Computed values

ordered Hf0.5Zr0.25Ti0.25N (space group I4/mmm, tetragonal) was studied in GGA-PBEsol, where its DOS within ~0.4 eV of E_F equals 0.369 states/eV per atom.
Neutral Au_i in fcc gold (27-atom supercell) was studied in GGA-PBE, where its DOS within ~0.4 eV of E_F equals 0.290 states/eV per atom.
Within WC, O substituting for N (site 1 of 2) in Zr2TiN3 (space group Immm) (16.7% O) is found to have a DOS within ~0.4 eV of E_F of 0.399 states/eV per atom.
VSn2 (space group Fddd, orthorhombic) was studied in GGA-PBEsol, where its DOS within ~0.4 eV of E_F equals 0.722 states/eV per atom.
Within r²SCAN, neutral V_Nb in Hf3Nb2CN4 (space group R-3m, rhombohedral) (40-atom supercell) is found to have a DOS within ~0.4 eV of E_F of 0.277 states/eV per atom.
ordered PtGe0.5Si0.5 (space group Pm, monoclinic) was studied in r²SCAN, where its DOS within ~0.4 eV of E_F equals 0.252 states/eV per atom.
Sb_Se (next to 3 Zr) in ZrMoSe4 (space group P-6m2, hexagonal) (substituted fraction x = 1/16) was studied in r²SCAN+SOC, where its DOS within ~0.4 eV of E_F equals 0.286 states/eV per atom.
Within GGA-PBE, TiNbRu2 (space group Fm-3m) (remark: doubtful) is found to have a DOS within ~0.4 eV of E_F of 0.843 states/eV per atom.
Within GGA-PBE, neutral V_Pb in Pt5InPb (space group P4/mmm, tetragonal) (28-atom supercell) (remark: doubtful) is found to have a DOS within ~0.4 eV of E_F of 0.686 states/eV per atom.
Within rev-vdW-DF2, Bi substituting for Sn (next to 3 S and 3 Se) in TiSn2S3Se3 (space group P3m1) (12.5% Bi) is found to have a DOS within ~0.4 eV of E_F of 0.228 states/eV per atom.
Br_Se (site 6 of 7) in TiPt3SSe7 (space group Pm, monoclinic) (7.14% Br doping) was studied in PBE+D3(BJ) (remark: doubtful), where its DOS within ~0.4 eV of E_F equals 0.315 states/eV per atom.
Within GGA-PBE, Pt2PdNiSi4 (space group Pm, monoclinic) is found to have a DOS within ~0.4 eV of E_F of 0.292 states/eV per atom.
Within r²SCAN, hexagonal copper(II) sulfide is found to have a DOS within ~0.4 eV of E_F of 0.320 states/eV per atom.
F_N (next to 6 W) in ordered W0.75Mo0.25N (space group P-6m2, hexagonal) (substituted fraction x = 1/12) was studied in GGA-PBE, where its DOS within ~0.4 eV of E_F equals 0.458 states/eV per atom.
Within GGA-PBE, Sn_Ti (site 2 of 2) in ZrTi2H3 (space group Pm, monoclinic) (substituted fraction x = 1/8) is found to have a DOS within ~0.4 eV of E_F of 0.581 states/eV per atom.
Neutral Ge_Se (next to 3 Ge and 3 Se) in GeSb2Se4 (space group R-3m, rhombohedral) (28-atom supercell) was studied in GGA-PBEsol, where its DOS within ~0.4 eV of E_F equals 0.381 states/eV per atom.
In_Pd (site 1 of 2) in Pd3Ni4Ge4Si (space group Fmm2, orthorhombic) (substituted fraction x = 1/6) was studied in SCAN, where its DOS within ~0.4 eV of E_F equals 0.452 states/eV per atom.
Within r²SCAN+rVV10, ε-tantalum nitride (space group P-62m, hexagonal) is found to have a DOS within ~0.4 eV of E_F of 0.093 states/eV per atom.
Sn_V in SbVSe4 (space group P-6m2, hexagonal) (at a (0001) biaxial strain of +2% (ordered structure's axes), site fraction 1/4) was studied in GGA-PBE, where its DOS within ~0.4 eV of E_F equals 0.543 states/eV per atom, its near-E_F spin polarization equals 13.54 % and its maximum local spin moment equals 1.526 μB.
Co2NiCu (space group Pmm2, orthorhombic) was studied in GGA-PBEsol, where its DOS within ~0.4 eV of E_F equals 1.090 states/eV per atom, its near-E_F spin polarization equals -69.74 %, its maximum local spin moment equals 1.740 μB, its polycrystalline shear modulus in the Voigt-Reuss-Hill approximation equals 86.46 GPa, its isotropic Young's modulus in the Voigt–Reuss–Hill (VRH) scheme equals 228.7 GPa and its Poisson's ratio from the Hill-averaged bulk and shear moduli equals 0.323.
Within GGA-PBEsol, As_Te (next to 3 Cd and 3 Mg) in ordered Cd0.2Mg0.8Se0.2Te0.8 (space group R-3m, rhombohedral) (substituted fraction x = 1/12) is found to have a DOS within ~0.4 eV of E_F of 0.227 states/eV per atom.
Neutral V_S (6-fold site) in Nb3S4 (space group P6_3/m, hexagonal) (28-atom supercell) was studied in rev-vdW-DF2, where its DOS within ~0.4 eV of E_F equals 0.487 states/eV per atom.
Within GGA-PBEsol, Ti3Rh5 (space group Pbam, orthorhombic) (remark: doubtful: the average over energy may be far from the value at the Fermi level itself, and can even change the other way) is found to have a DOS within ~0.4 eV of E_F of 0.541 states/eV per atom.
Within GGA-PBEsol, AuIn2 (space group Fm-3m, cubic) (remark: doubtful) is found to have a DOS within ~0.4 eV of E_F of 0.316 states/eV per atom.